| Crystal | Case | Method | Shortest O(adsorbate)-Ir(surface) bond length [Å] |
|---|---|---|---|
| acetylacetone (enol) adsorbed on bare Ir(111) | coverage 0.98 per nm², intact | vdW-DF2 | 2.12 |